Computed values

compound	symmetry	system	functional	remark	calculated bandgap [eV]
MgSiF6	Fm-3m	-	DFT-PBEsol	-	7.46
trigonal Li3Lu2ScTe6	P-31m, #162	-	TASK	-	1.66
orthorhombic ZnSc2In	Cmcm, #63	-	DFT-PBEsol	-	0.00
triclinic Zn6S2TeSe3	P1, #1	-	DFT-HSE06	-	2.45
CaAuZn2Si	I4mm	-	HSE12s	-	0.00
orthorhombic ordered Sn0.1Si0.9	Imm2, #44	on the lattice of GeSi9	GFN1-xTB (tight binding)	-	0.15
tetragonal MgCuP	P4/nmm, #129	-	OFR2	-	0.28
monoclinic MgPb2HgTe4	P2/m, #10	-	DFT-HSE06	-	0.00
cubic CaAlF6	Fm-3m, #225	+0.75% uniaxial strain along [111]	DFT-HSE06	-	0.00
tetragonal MoCr7	I4/mmm, #139	+2% biaxial strain in the (001) plane, other dimensions held	DFT-PBEsol	-	0.00
trigonal CdHgZn2Se4	P3m1, #156	at 6 GPa	DD-r2SCANH	-	1.54
hexagonal VPtGa	P63/mmc, #194	-	DFT-PBEsol	not the ground state; doubtful	0.00
orthorhombic MgZn3Se3Te	Amm2, #38	+1.5% biaxial strain in the (001) plane	DD-r2SCANH	-	2.66
rhombohedral AlRhF6	R-3, #148	-	AM05	-	1.72
KNbSe3	R-3	-	HSE03	-	1.49
tetragonal SrMgO2	P4/nmm, #129	-	PBEsol+D3(BJ)	-	3.25